DFT results

## Mg<sub>5</sub>Ni (Pmma)
r2SCAN results
volume: 20 Å³ per atom

## Ti<sub>2</sub>Pd<sub>2</sub>In (P4/mbm)
r2SCAN results
volume: 17 Å³ per atom

## ScPt<sub>2</sub>Cu (P4/mmm)
r2SCAN results
volume: 15 Å³ per atom

## La<sub>6</sub>Ge<sub>3</sub>N<sub>2</sub> (I4/mmm)
r2SCAN results
volume: 27 Å³ per atom